Computed values

## ScSb5Se3Te6 (P1), neutral Te-on-Sb antisite (site 2 of 5), 30-atom cell
HSE06+D3(BJ) results
calculated gap between the highest occupied and lowest unoccupied levels: 0.000 eV